DFT (PBEsol) run on orthorhombic V2MoGe (vanadium molybdenum germanide) [No. 40], in the V2MoSi lattice finished: near-Fermi-level density of states (DOS, window half-width ≈ 0.2 eV) = 0.672 states/eV per atom